DFT results

Eu3Hf3Sb4 (space group P-6m2) by DFT (r2SCAN) → ΔEf -0.75 eV per atom
Al2RhSe5 (space group Cmcm) by r²SCAN+rVV10 → magnetization M 0.00 μ_B/atom
RbCeHgO3 (space group Imm2) by DFT (r2SCAN) (remark: the magnetic order is undecided) → highest magnetic moment on any atom 0.09 Bohr magnetons, volume magnetization μ0M 0.00 T, magnitude of the spin polarisation P at the Fermi energy 1 %
Hf2Nb2Fe4Ge3Si4 (space group Cmm2) by DFT (r2SCAN) → ΔEf -0.33 eV per atom
Cr2Nb5O4 (space group I4/mmm) by DFT (r2SCAN) → V/N 12.5 Å³ per atom
Co2Rh3Be2Al2 (space group I4/mmm) by DFT (r2SCAN) → V/N 11.6 Å³ per atom
Cs2KMoOF5 (space group I4mm) by DFT (r2SCAN) (remark: the magnetic order is undecided) → magnetization M 0.00 μ_B/atom
TaFe3C (space group P4/mmm) by DFT (r2SCAN) → mass per unit volume 10.01 g cm⁻³, atomization energy per atom 6.08 eV per atom, D(EF) 0.394 per eV per atom